DFT results

r2SCAN molecular dynamics predicts that a primary O recoil in IGZO (InGaZnO4) (layered, ordered Ga/Zn sites, lattice constants b < a < c, 2 Ga + 2 Zn neighbours, 182 atoms, T = 0 K, PKA direction [1 -0.3 -0.75], 42° from the nearest bond direction, impact parameter 0.3 Å on the O atom 2.6 Å along the path) (remark: may be off, as a trajectory didn't conserve energy well) has a peak kinetic energy of any non-PKA atom (22.6 eV recoil) of 7.6 eV and a peak kinetic energy of any non-PKA atom (24.8 eV recoil) of 9.6 eV.